DFT results

tetragonal O3W in P4/nmm, #129, Te_W, 1 in 8 | DFT (r2SCAN) | energy of substitution 5.68 eV
CoGe4Pt in R-3m, #166, Ni_Pt, 1 in 4 | MACE-MPA-0 (machine-learned potential) | energy of substitution 0.51 eV
Ag2AsBaBi in P4/nmm, #129, Sr_Ba, 1 in 8 | DFT-LDA (remark: doubtful: it includes the strain energy of another functional's geometry) | energy of substitution 0.32 eV
BaSiO3 in P212121, Sn substituting for Si, 1 in 8 | mBEEF (remark: doubtful: it includes the strain energy of another functional's geometry) | energy of substitution 5.43 eV
AgNaSe4Y2 in P2/m, #10, Cd_Ag, 1 in 4 | PET-OMat-S (machine-learned potential) | energy of substitution -0.07 eV
Pt5Zr3 in P4/mmm, #123, Na_Zr (14-fold site), 1 in 12 | r2SCAN+SOC (remark: doubtful: it includes the strain energy of another functional's geometry) | energy of substitution 2.97 eV
InSb, Al_In, 1 in 16 | DFT (r2SCAN) | energy of substitution 0.01 eV
WFePd6 in P4/mmm, Cu substituting for Fe, 1 in 4 | hybrid DFT (HSE06) (remark: doubtful: it includes the strain energy of another functional's geometry) | energy of substitution -1.22 eV
AgInMg2Se4 in Cm, #8, Pb_Ag, 1 in 4 | PET-MAD-S 1.6+D3(BJ) (machine-learned potential) | energy of substitution 0.45 eV
Ca3Mg7Zn4 in C2/m, #12, In_Mg (3-fold site), 1 in 21 | hybrid DFT (HSE06) | energy of substitution -0.55 eV
Pb2As3O6Br in P21/m, Sn substituting for As (site 1 of 3), 1 in 12 | hybrid DFT (HSE06) | energy of substitution 0.85 eV
Al7In6 in R-3m, #166, Pb_In (16-fold site), 1 in 24 | DFT (r2SCAN) (remark: doubtful: the reference from which the result counts may be unsound) | energy of substitution 0.13 eV
β-Cr2N, In_Cr, 1 in 18 | DFT (r2SCAN) (remark: doubtful) | energy of substitution 2.67 eV
In3Pd2 in P-3m1, #164, Mn_Pd, 1 in 12 | r2SCAN+rVV10 | energy of substitution 1.43 eV
V5As3 in C2/c, P substituting for As (next to 2 As and 8 V), 1 in 12 | DFT (PBEsol) | energy of substitution -1.27 eV
F5SrY in C2/c, #15, Br_F (2-fold site), 1 in 20 | SevenNet-l3i5 (machine-learned potential) | energy of substitution 3.68 eV